DFT results

Calculations on LaBiSc2O6 (Imm2) with GGA-PBEsol (remark: without LO-TO splitting) yield a highest optical phonon frequency at Γ of 676 cm^-1. Calculations on GeSb (Fm-3m) (constrained to the AuSb lattice) with HSE yield a theoretical band gap of 0.00 eV. With r²SCAN, we obtain for L11 PtPd a density of states within about 0.2 eV of the Fermi energy of 1.817 states/eV per atom and a mean Fermi velocity ⟨v_F⟩ of 3.516 10⁵ m/s. With HSE, we obtain for Y2Fe4Si3Ge (Amm2) (+2.4% biaxial (001) strain at constant perpendicular cell length) a density of states within about 0.2 eV of the Fermi energy of 0.344 states/eV per atom, a strain energy per atom of 20.21 meV per atom and an average in-plane stress (σ_xx + σ_yy)/2 (tensile > 0) of 8.670 GPa.